DFT results

| Crystal | Symmetry | Theory | Remark | Enthalpy of mixing ΔH_mix from the Fm-3m end members VNi2Ga and ZrNi2Ga [meV atom⁻¹] |
|---|---|---|---|---|
| ZrVNi4Ga2 | P4/mmm | AM05 | doubtful: it includes the strain energy of another functional's geometry | 0.384 |